DFT results

Within WC, the v_Y⁰ defect in a sheet of YInI6 (relative to the pure elements, supercell of 32 atoms) (remark: doubtful: it includes the strain energy of another functional's geometry) is found to have a formation energy E_f of 8.1 eV.
Within r²SCAN, tetragonal Ca2Ta25C27 (I4/mmm) (middle one of the dopant pairs) is found to have a minimum Ca–Ca separation of 4.545 Å.
Within HSEsol, tetragonal CsAuH3 (I4/mmm) is found to have a calculated E_g of 3.7 eV.
Within HISS+SOC, orthorhombic Ga3PAs2 (C222_1) is found to have a calculated minimum direct band gap of 2.050 eV.